Computed values

hexagonal Ga2Ni4ScY (P-6m2, No. 187) was studied in DFT-PBEsol, where its N(E) within ~0.2 eV of EF equals 0.629 states/eV per atom, its arithmetic mean of the Voigt and Reuss shear moduli equals 47.85 GPa, its E_VRH equals 126.3 GPa, its second-order elastic constant C11 equals 211.7 GPa, its second-order elastic constant C12 equals 107.1 GPa and its second-order elastic constant C13 equals 70.86 GPa.

Within DFT (LDA), orthorhombic NiBaO2 (Cmcm, No. 63) is found to have a lowest ω_opt(Γ) (< 0 if imaginary) of 55.63 cm⁻¹.

Within DFT-PBEsol, tetragonal GaGe2P (I-42d, No. 122) is found to have a K0 of 69 GPa.

TiSiC2 (P-4m2) was studied in DFT (LDA), where its lowest ω_opt(Γ) (< 0 if imaginary) equals 259.4 cm⁻¹.

BSe (R-3m) (+1.6% biaxial strain in the (0001) plane) was studied in r²SCAN+D3(BJ) (remark: doubtful: two programs disagree under rev-vdW-DF2), where its lattice contribution to the c-axis thermal conductivity at 300 K equals 3.249 W/m-K.

Within vdW-DF3-opt1, orthorhombic CrHf5 (Cmmm, No. 65) is found to have an atomic volume of 19.8 Å^3/atom.

Within r²SCAN+D3(BJ), orthorhombic CBrN (Pmmn, No. 59) (at 8 GPa) is found to have a lowest ω_opt(Γ) (< 0 if imaginary) of 92.40 cm⁻¹.

Within HSE03, Mn3FeAl4 (P4/mmm) (remark: doubtful: it relaxed to a cell whose proportions differ from the given one's by over 8%) is found to have a lowest ω_opt(Γ) (< 0 if imaginary) of 88.21 cm⁻¹.